DFT results

Formula	Symmetry	Theory	Energy of mixing from MgF2 and CaF2 in the P42/mnm structure [meV/atom]
CaF4Mg	I41md	PBEsol+D3(BJ)	31.00